Computed values

DFT-PBE run on CdHgZn2S4 in P3m1 finished: V/N = 23.2 Å3/atom
PBEsol+D3(BJ) run on β-indium monoselenide in No. 194 finished: V/N = 28.1 Å3/atom